Calculated properties

Pb2STe [R3m], (11-20) surface, 12.8 Å film | LDA | calculated smallest direct gap 1.197 eV
SrCaSb [I4/mmm], (100) surface, 4.8 Å film | TASK | calculated smallest direct gap 1.087 eV
monoclinic Sr3Cd2P4(010) slab [C2/m, no. 12], thickness t = 6.4 Å | GGA-PBEsol (remark: doubtful: the gap is so narrow that the bands may be crossed or inverted) | calculated smallest direct gap 0.045 eV
tetragonal KLi2SbSe4(100) slab [I-42m, no. 121], thickness t = 7.0 Å | HSE12 | calculated smallest direct gap 3.079 eV
orthorhombic cesium tribromide (CsBr3) [Pnma, no. 62], (010) slab, thickness t = 13.1 Å | HISS+SOC | calculated smallest direct gap 3.730 eV
monoclinic WMoS3Te [Pm, no. 6] | GW (G₀W₀@PBE) | calculated smallest direct gap 1.655 eV
Li2S [Pnma] | HISS | calculated smallest direct gap 5.697 eV
monoclinic MgCd4Se2Te3(010) slab [Cm, no. 8], thickness t = 6.7 Å | r²SCAN+rVV10 | calculated smallest direct gap 2.028 eV
orthorhombic Cs3AgF4(100) slab [Immm, no. 71], thickness t = 6.0 Å | GGA-PBEsol | calculated smallest direct gap 1.094 eV
K2NiF4-type dicalcium silicate(001) slab, thickness t = 17.4 Å | r²SCAN | calculated smallest direct gap 3.943 eV
tetragonal Cd3SnSe4(100) slab [I-42m, no. 121], thickness t = 6.2 Å | HSE | calculated smallest direct gap 1.721 eV
orthorhombic HgZn2S2Te [Imm2, no. 44] | HISS+SOC | calculated smallest direct gap 1.315 eV